Computed values

CaGaP (Pnma) by r²SCANh => net moment 0.00 μB/atom
O8RbSe2Y (I-4) by r2SCAN meta-GGA => net moment 0.00 μB/atom
Be8Cd8O15S (C2) by r²SCANh => net moment 0.00 μB/atom
HgZn4S5 (R3m) by r²SCAN+rVV10 => net moment 0.00 μB/atom